## amorphous InGaZnO4, Ga atom (bonded to 4 O at 1.82 to 1.88 Å), defect-free, quenched sample 6
r²SCAN results
remark: such values missed their lab check; a learned potential made the glass; the sign means little, as η is near 1
⁷¹Ga quadrupolar coupling constant C_Q: -13.6 MHz
asymmetry η<sub>Q</sub> of the quadrupole coupling tensor: 0.96

## a-Ga<sub>2</sub>O<sub>3</sub>, Ga atom (bonded to 5 O; to 4 O without the defect; 3.18 Å from the defect) at interstitial H (charge +1; as a hydroxyl; nearest metals Ga at 2.3 Å, Ga at 2.6 Å, Ga at 2.7 Å, Ga at 2.8 Å and Ga at 2.9 Å)
LAK on r2SCAN geometries results
remark: such values missed their lab check; a learned potential made the glass; includes a lasting rearrangement of the glass
⁷¹Ga quadrupolar coupling constant C_Q: 22.3 MHz